| crystal | case | functional | remark | result |
|---|---|---|---|---|
| amorphous SiO2 with 4.1 OH per nm², carrying the product of O-H* + Ru(EtCp)(dmpd) → O-Ru(EtCp)* + Hdmpd | H2 adsorbed, at a gas pressure of 10 Pa, in a 1.45 nm² simulation cell | transition-state theory on rev-vdW-DF2//r2SCAN+rVV10 | not checked against measurements; one patch of a glass that a learned potential made; the precursor's own reaction is doubtful; the slab has a lower form | log10 of the equilibrium site occupancy (fraction of sites) by the intact molecule at 250 °C, neglecting reactions -7.7 |
| amorphous Si3N4 with 4.3 NH2 and 4.3 NH per nm² | (diethylamino)trimethylsilane adsorbed, 1.16 nm² cell, gas at 10 Pa | transition-state theory on rev-vdW-DF2//r2SCAN+rVV10 | not checked against measurements; one patch of a glass that a learned potential made; the slab has a lower form | log10 of the equilibrium site occupancy (fraction of sites) by the intact molecule at 250 °C, neglecting reactions -8.0 |
| bare W(110) | MoCl5 adsorbed on a full inhibitor layer of pyrrole (bound by pyrrole → C4H4N* + ½ H2; 4.7 per nm²), 1.48 nm² cell, gas at 10 Pa | transition-state theory on r2SCAN+rVV10 | not checked against measurements; each molecule is taken to wait as the bound ion; the adsorbed precursor is ionized, so this holds only at about one per cell; with estimated vibrations | log10 of the equilibrium site occupancy (fraction of sites) by the intact molecule at 400 °C, neglecting reactions 0.0 |